Computed values

1. MgSeO4 (space group Cmcm): r²SCAN+D3(BJ) calculated band gap 3.90 eV
2. MnCoS2 (space group P-4m2, no. 115): rVV10 lowest optical phonon at the zone centre (negative if imaginary) 225.8 cm⁻¹
3. PbSi4C5 (space group I-4m2, no. 119): GGA-PBEsol energy of formation 0.18 eV per atom
4. CsNaCdTe2 (space group I-4m2, no. 119): r²SCAN mean lattice thermal conductivity at 300 K 0.847 W/(m K), lattice thermal conductivity across the c axis at 300 K 1.042 W/(m K), lattice thermal conductivity along the c axis at 300 K 0.456 W/(m K), mean lattice thermal conductivity at 300 K with a single isotope of each element 0.850 W/(m K)